DFT results

Task: estimate the hybrid DFT (HSE06) result for a nearest-neighbor Li_Ga–Mn_Ga pair in Ga1 N1 (charge -2, spin 2, about Cs symmetry, nucleus: N with 1 Mn at 1.85 Å, 2 Ga at 1.89 Å and 1 Li at 2.16 Å, 1.85 Å from the atom with the most spin).
Answer: local p-channel spin population (PAW-sphere projection) -0.114 electrons

Q: What does r2SCAN ΔSCF give for Sr on Hf's site next to W on Hf's site in HfZrO4 [Pc] (polar orthorhombic phase, Hf and Zr in alternate (001) planes, charge 0, atom: O with 1 W at 1.79 Å, 1 Zr at 2.32 Å and 1 Sr at 2.48 Å, 1.8 Å from the defect) (remark: such values missed their lab check)?
A: The O 1s binding energy shift with respect to the corresponding site in the pristine bulk is 1.04 eV, the O 1s core-level binding energy shift relative to the average over O sites in the perfect crystal is 0.82 eV, the initial-state component of the oxygen 1s XPS chemical shift, referenced to the same crystallographic site in the defect-free host is 1.44 eV and the final-state term of the O 1s CLS (referenced to the equivalent site in the defect-free bulk) is -0.40 eV.